Calculated properties

When beta-cristobalite-type germanium dioxide [I-42d] is calculated with HSE, the theoretical band gap Eg is 5.8 eV. Experiment gives GeO2 (amorphous) an optical gap of 5.63 eV.

When LiAu3Ga4S8 [Pmc2_1] is calculated with r2SCANh, the theoretical band gap Eg is 2.5 eV.

We ran HSE06 with spin-orbit coupling on La4Be5B11O27F [P1] and found that its theoretical band gap Eg is 7.3 eV.

We ran HSE on InSe (indium monoselenide) [Cc] and found that its theoretical band gap Eg is 1.3 eV. When InSe (phase not stated) is measured, the band gap is 1.3 eV (300 K).

When thortveitite-type Sc2Ge2O7 [C2/m] is calculated with HSE, the theoretical band gap Eg is 6.3 eV.

We ran HSE06+D3 on 2H-zinc sulfide and found that its theoretical band gap Eg is 3.5 eV. Experiment gives ZnS (P63mc) a band gap of 3.91 eV (2H, 2 K, gap at Gamma).

We ran HSE on PaOsSb [F-43m] and found that its theoretical band gap Eg is 0.7 eV.

We ran r²SCAN on MgNiRhAl5 [P31m] and found that its theoretical band gap Eg is 0.0 eV.